Simulation summary

| formula | space group | system | method | γ_surf [J/m²] |
|---|---|---|---|---|
| HfSb2 | P4/nmm | (110) surface | r2SCAN+rVV10 | 0.82 |